| Formula | Case | Functional | Remark | Result |
|---|---|---|---|---|
| amorphous In-Ga-Zn oxide (In:Ga:Zn = 3:1:1) | random O atom, defect-free | LAK with a full core hole on r2SCAN geometries | such values missed their lab check; a learned potential made the glass | mean O K-edge leading-edge position at 0.25 Mb for the 5 sites with 2 In and 2 Zn in the first coordination shell (1 eV broadening, calibrated to the experimental ZnO peak position) 531.66 eV; onset energy E_onset of the O K absorption edge at 0.25 Mb (average of the 9 sites with a first coordination shell of 3 In, 1 eV broadening, calibrated against the measured ZnO peak) 531.19 eV; mean O K-edge leading-edge position at 0.25 Mb for the 9 sites with 3 In and 1 Ga in the first coordination shell (1 eV broadening, calibrated to the experimental ZnO peak position) 531.96 eV; mean O K-edge leading-edge position at 0.25 Mb for the 5 sites with 3 In and 1 Zn in the first coordination shell (1 eV broadening, calibrated to the experimental ZnO peak position) 531.82 eV; onset energy E_onset of the O K absorption edge at 0.25 Mb (average of the 6 sites with a first coordination shell of 4 In, 1 eV broadening, calibrated against the measured ZnO peak) 531.55 eV; centre of gravity of the oxygen K-edge absorption spectrum over 528–548 eV, with 1 eV broadening and calibration to the measured peak of ZnO, averaged across 64 sites 538.38 eV |
| low-density amorphous InGaZnO4 (5.24 g/cm³) | O atom (neighbours In at 2.12 Å (which has 4 O), In at 2.15 Å (5 O), Zn at 2.15 Å (4 O); 2.22 Å from the defect) at an O vacancy (charge +2; the missing O was bonded to 1 In, 1 Ga and 1 Zn; nearest metals In at 1.8 Å, Zn at 2.1 Å, Ga at 2.5 Å, Zn at 2.8 Å and Zn at 3.1 Å), broadened by 1 eV, energy scale aligned to the experimental peak of ZnO | r2SCAN with half a core hole | such values missed their lab check; a learned potential made the glass; includes a lasting rearrangement of the glass | onset energy of the oxygen K-edge NEXAFS spectrum at the 0.25 Mb level 530.70 eV; center of gravity of the O K-edge absorption from 528 to 548 eV 537.77 eV; energy of the 1st of 3 peaks in the oxygen K-edge X-ray absorption spectrum 532.8 eV; O K-edge photoabsorption peak location (no. 2 of 3) 536.1 eV; O K-edge absorption peak energy (3rd of 3 peaks) 540.3 eV |